Calculated properties

## amorphous HfO2 with 6.7 OH per nm², then modified (OH replaced by F: 0.8 per nm²), recoil ejection of HfF from the surface, kick along the outward normal to the group HfF as a whole, which has 6 Hf-O bonds to the surface and whose Hf lies 1.67 Å below the highest atom, 1.19 nm² cell at 0 K
RPBE on r²SCAN geometries results
remark: not checked against measurements; a learned potential made the glass
frozen-atom removal energy (to take neutral HfF far away with every atom frozen): 17.86 eV

## Zn at the CSL interface of Cu(111) with two graphene layers, one solute atom per 0.66 nm², matched at 12:13 surface cells, rotated by 16.1°, graphene strained by -1.5% and -1.5%
r²SCAN+rVV10 results
remark: not checked against measurements; an idealized interface, with no sites tried inside the graphene
free-surface segregation energy from a substitutional site in bulk Cu (negative if bound) (solute on the graphene fracture surface): 1.82 eV

## the gas-phase reaction Zr(OEt)4 + HF → ZrF(OEt)3 + EtOH
transition-state theory on PBE0-D3(BJ) results
remark: not checked against measurements; the reactants first form a complex; the barrier from the reactants' complex may be much higher; at the collision or kT/h limit
log10 of the rate per molecule in s⁻¹ under 100 Pa of the co-reactant (200 °C): 6.9

## gallium phosphide [F-43m], Be replacing Ga at a full screw dislocation, Burgers vector 1/2⟨110⟩, line along ⟨110⟩, core structure: glide set, reconstructed with a double period, one defect per 15.4 Å of line
r²SCAN results
distance from Be to its nearest atom (in the bulk, charge -1): 2.21 Å
Löwdin charge of Be (in the bulk, charge -1): 1.38 e

## amorphous InGaZnO4 (cooled at 270 K/ps), O atom (neighbours Ga at 1.86 Å (which has 4 O), Zn at 1.96 Å (5 O), In at 2.22 Å (6 O), In at 2.30 Å (5 O); 1.55 Å from the defect) at an O vacancy (charge +2; the missing O was bonded to 3 In and 1 Zn; nearest metals In at 1.8 Å, Zn at 2.2 Å, In at 2.4 Å, In at 2.6 Å and Zn at 3.3 Å)
r²SCAN results
remark: not checked against measurements; a learned potential made the glass; includes a lasting rearrangement of the glass; without the cell's charged background, about 0.2 eV higher per unit of positive charge; with the core hole its sign may differ
initial-state O 1s binding-energy shift (relative to its element's mean in the defect-free film): 0.92 eV
initial-state O 1s binding-energy shift (relative to the same atom without the defect): 1.38 eV

## amorphous InZnO_x (In/Zn = 1/1), O atom (bonded to 3 In and 1 Zn; 3.56 Å from the defect) at interstitial H (charge +1; as a hydroxyl; nearest metals Zn at 2.5 Å, Zn at 2.6 Å, Zn at 2.6 Å, Zn at 2.7 Å and Zn at 2.7 Å)
HSE06 on r²SCAN geometries results
remark: such values missed their lab check; a learned potential made the glass; the structure isn't a minimum in HSE06; includes a lasting rearrangement of the glass
quadrupole coupling C_Q of ¹⁷O: 3.58 MHz

## Hf0.5Zr0.5O2 in the polar orthorhombic Pca2_1 phase, (001) film at +2% biaxial strain, one quasi-random Hf16Zr16O64 cell
r²SCAN+rVV10 results
mean Born effective charge of Hf: 5.24 e
mean Born effective charge of Zr: 5.32 e
mean Born effective charge of O: -2.64 e

## loss of one Si atom from adsorbed SiN(CH3)2 to the Mo(111) surface, leaving N(CH3)2* and Si*
r²SCAN+rVV10//rev-vdW-DF2 results
remark: not checked against measurements
reaction energy (each species adsorbed separately): -0.52 eV

## reaction [CH3][N]1[Si]2[N]([CH3])[C]12[CH3]* → cyclo[C(CH3)(NCH3)N(CH3)Si]* on Ir(111)
optB88-vdW//rev-vdW-DF2 results
remark: not checked against measurements
reaction energy (each species adsorbed separately): 0.62 eV

## one Au atom on free-standing monolayer 1H-WS2 with two neighbouring S vacancies in the upper face
HSE06+rVV10 on r²SCAN+rVV10 geometries results
remark: the same calculation in r2SCAN+rVV10 missed its lab check
binding energy (at its deepest site, against the free atom, positive if bound): 3.11 eV
energy relative to the free atom (at the transition state for passing through): 2.65 eV
energy relative to an adatom on the pristine sheet (at its deepest site): -2.38 eV
energy relative to an adatom on the pristine sheet (at the transition state for passing through): 3.38 eV

## 2H-MoTe2 [P63/mmc], In on Mo's site
r²SCAN+rVV10 with HSE06 band edges results
remark: a charge may not be stable; such peaks were too low in GaN; this method missed its lab check on levels
emission peak if radiative (electron capture at charge 0): 0.54 eV

## the reaction MoOBr* → MoO* + Br* on Si-terminated hexagonal MoSi2(10-11)
rev-vdW-DF2 results
remark: the surface itself rearranges
Mo-Br distance in the transition state (breaking bond): 2.98 Å
magnitude of the transition state's imaginary frequency (rigid slab): 45 cm-1
net Bader charge on the adsorbate in the transition state: -1.17 e
zero-point correction to the forward barrier: -0.01 eV